* Ag3Cd2 (Immm, no. 71), -3% [001] uniaxial strain: vdW-DF3-opt1 DOS within ~0.2 eV of EF 0.280 states/eV per atom
* Al4PAs3 (R3m, no. 160), biaxially strained by +2% in the (0001) plane: PET-OMAD-S (machine-learned potential) average lattice thermal conductivity at 300 K 40.02 W/m-K, lattice thermal conductivity perpendicular to the c axis at 300 K 45.51 W/m-K, isotopically pure lattice thermal conductivity κ_pure at 300 K, averaged over x, y and z 40.02 W/m-K
* GaRbPH (P3m1, no. 156): TASK electron effective mass m* 0.19 m_e
* Ga3AlN4 (P-43m, no. 215): MS0 mixing enthalpy with respect to F-43m AlN and F-43m GaN -0.987 meV/atom